In experiments on BP (F-43m), the electron mass is 0.67 m_e (zincblende, 300 K). PBE predicts that zinc-blende BP (F-43m) has an effective mass of electrons of 0.31 m₀. PBEsol gives magnesite (MgCO3) (-1% biaxial strain in the (0001) plane) an effective mass of electrons of 1.18 m₀.